Formula	Space group	Theory	Remark	Magnetic moment [μ_B/atom]	expt.
wurtzite ZnSe	P6<sub>3</sub>mc, No. 186	r²SCAN	-	0.0	-
ZnCr<sub>2</sub>F<sub>12</sub>	P-1, No. 2	r2SCAN+rVV10	the magnetic order is undecided	0.1	-
SrGdNiO<sub>4</sub>	I4mm, No. 107	r²SCAN	the magnetic order is undecided	0.0	-
argyrodite Li<sub>6</sub>O(PO<sub>4</sub>)Cl	-	r²SCAN	-	0.0	-
Li<sub>4</sub>Fe<sub>3</sub>AlO<sub>8</sub>	R-3m, No. 166	HSE06	-	0.9	-
CuHg<sub>2</sub>GaS<sub>4</sub>	I-42m, No. 121	r²SCAN	-	0.0	-
SmCrTeO<sub>6</sub>	P-31c, No. 163	HSE06	4f moments left out	0.0	-
CaSc<sub>4</sub>O<sub>6</sub>	C2/m, No. 12	r²SCAN	-	0.0	-
Fe7Al	Fm-3m	r²SCAN	-	2.3	-
In<sub>5</sub>P<sub>3</sub>S<sub>3</sub>	Pmm2, No. 25	r2SCAN+rVV10	-	0.0	-
AuSc3O6	P-1	r²SCAN	-	0.0	-
Ag<sub>2</sub>InGaTe<sub>2</sub>Se<sub>2</sub>	C2, No. 5	r²SCAN	-	0.0	-
V<sub>4</sub>Mo<sub>2</sub>O<sub>13</sub>	P1, No. 1	r2SCAN+U	the magnetic order is undecided	0.3	-
Dy<sub>4</sub>NiHg	F-43m, No. 216	r²SCAN	4f moments left out	0.0	-
Li<sub>3</sub>TbBi<sub>2</sub>	P-3m1, No. 164	r²SCAN	4f moments left out	0.0	-
Cr<sub>6</sub>Ni<sub>16</sub>Si<sub>7</sub> G phase	-	r²SCAN	-	0.3	-
LuAsP<sub>4</sub>	P2<sub>1</sub>/m, No. 11	r2SCAN+rVV10	-	0.0	-
monoclinic Cr<sub>3</sub>Te<sub>4</sub>	-	r²SCAN	-	1.4	saturation moment per atom = 0.986 μB (monoclinic)
NaBO<sub>2</sub>	R-3c, No. 167	r²SCAN	-	0.0	-
Cu<sub>2</sub>CoGeSe<sub>4</sub>	I-4, No. 82	r²SCAN	-	0.0	-
Tl2HgSnTe4	I-42m	r2SCAN+rVV10	-	0.0	-
Pd<sub>3</sub>Te<sub>8</sub>	R-3, No. 148	r²SCAN	-	0.0	-
HgCd<sub>2</sub>Te<sub>3</sub>	Cc, No. 9	r²SCAN	-	0.0	-
Ba<sub>4</sub>BiSbO	I4mm, No. 107	r2SCAN+rVV10	-	0.0	-